When an O atom (bonded to 2 Ga and 1 Zn at 1.81 to 2.03 Å) in amorphous indium gallium zinc oxide with an atomic ratio of In:Ga:Zn = 1:3:6 (defect-free, quenched sample 4) is calculated with LAK on r2SCAN geometries (remark: such values missed their lab check; a learned potential made the glass), the electric quadrupole coupling constant C_Q of the O-17 nucleus is 5.43 MHz.
We ran LAK on r2SCAN geometries on an O atom (bonded to 1 In and 2 Ga at 1.83 to 2.12 Å) in low-density non-crystalline InGaZnO4 (mass density 5.53 g/cm³) (defect-free, quenched sample 5) (remark: such values missed their lab check; a learned potential made the glass) and found that its electric quadrupole coupling constant C_Q of the O-17 nucleus is 2.78 MHz.
We ran LAK on r2SCAN geometries on an O atom (bonded to 1 Ga and 2 Zn; 2.84 Å from the defect) at interstitial H (charge +1; as a hydroxyl; nearest metals Zn at 2.4 Å, Zn at 2.5 Å, In at 2.6 Å, Ga at 2.6 Å and In at 2.7 Å) in amorphous In-Ga-Zn oxide (In:Ga:Zn = 1:3:2) (remark: such values missed their lab check; a learned potential made the glass) and found that its electric quadrupole coupling constant C_Q of the O-17 nucleus is 3.76 MHz.
We ran r2SCAN meta-GGA on an O atom (neighbours In at 2.06 Å (which has 5 O), In at 2.10 Å (5 O), In at 2.13 Å (6 O); 2.87 Å from the defect) at an O vacancy holding one H (charge -1; as H on metal; the missing O was bonded to 3 In and 1 Ga; nearest metals In at 1.8 Å, In at 2.4 Å, Ga at 2.6 Å, In at 3.5 Å and In at 3.6 Å) in amorphous indium gallium zinc oxide with an atomic ratio of In:Ga:Zn = 2:1:1 (remark: such values missed their lab check; a learned potential made the glass; it may ionize in a larger cell; metals trap two of the electrons, and in HSE06 such forms are almost never as stable as charge +1; includes a lasting rearrangement of the glass) and found that its electric quadrupole coupling constant C_Q of the O-17 nucleus is 4.73 MHz and its ηQ is 0.52.